2H-MoS₂:Tc (P63/mmc, [Tc] = 7.7×10²⁰ cm⁻³, 4.17% of Mo sites), 3D bulk layered phase, charge-neutral ordered dopants, undoped r2SCAN+rVV10 cell, mm2 dopant site, no spin-orbit
functional: TASK on r²SCAN+rVV10 geometries
remark: not checked against measurements; another form is close in energy, and other methods may prefer it
mean energy of the minority-spin Tc d level in the conduction band (above the valence band edge): 1.37 eV
bottom of the minority-spin Tc d level in the conduction band (above the valence band edge): 1.24 eV
top of the minority-spin Tc d level in the conduction band (above the valence band edge): 1.50 eV
filling of the minority-spin Tc d level in the conduction band: 0.0 %
share on Tc of the minority-spin Tc d level in the conduction band: 28 %